| formula | symmetry | theory | result | measured |
|---|---|---|---|---|
| VCsCl3 | P63/mmc, #194 | r2SCAN+rVV10 | density 3.64 g/cm³; energy above competing phases -70 meV/atom; cohesive energy 4.03 eV/atom | - |
| anti-CdI2-type Ti2O | - | PBE | density 5.02 g/cm³; energy above competing phases -17 meV/atom; cohesive energy 6.36 eV/atom; states at Fermi level 0.34 per eV per atom | density = 5 g/cm³ (hexagonal, X-ray density) |
| Tl2PdF6 | Fm-3m | r2SCAN | density 6.70 g/cm³; energy above competing phases 23 meV/atom; cohesive energy 3.30 eV/atom | - |
| Fe8B12O29 | P-43m, #215 | r2SCAN+U | density 4.06 g/cm³ | - |
| Fe2Ba2O5 | Pbam, #55 | r2SCAN | density 6.04 g/cm³; cohesive energy 5.39 eV/atom | - |
| In3NbTe4 | I-43m | r2SCAN | density 5.55 g/cm³; energy above competing phases 210 meV/atom; cohesive energy 3.12 eV/atom | - |
| InLiSe2 | Pna21, #33 | r2SCAN+rVV10 | density 4.48 g/cm³; energy above competing phases -54 meV/atom; cohesive energy 3.44 eV/atom | density = 4.47 g/cm³ (orthorhombic) |
| NaLu3O4I2 | Cmcm | PBE | density 6.85 g/cm³; energy above competing phases 214 meV/atom; cohesive energy 5.46 eV/atom | - |
| Cs7Sn4I3 | P-43m | r2SCAN+rVV10 | density 3.84 g/cm³; energy above competing phases 151 meV/atom; cohesive energy 2.57 eV/atom | - |
| CuLi2O3 | C2/m, #12 | r2SCAN | density 4.18 g/cm³; energy above competing phases 70 meV/atom; cohesive energy 3.90 eV/atom; states at Fermi level 0.21 per eV per atom | - |
| Ca2BN2Cl | C2/m, #12 | r2SCAN | density 2.10 g/cm³; energy above competing phases 91 meV/atom; cohesive energy 5.20 eV/atom | Ca2BN2Cl (orthorhombic): density = 2.523 g/cm³ (from X-ray cell) |
| HgCu2S2 | P21/c, #14 | r2SCAN | density 7.39 g/cm³; energy above competing phases 119 meV/atom; cohesive energy 2.96 eV/atom | - |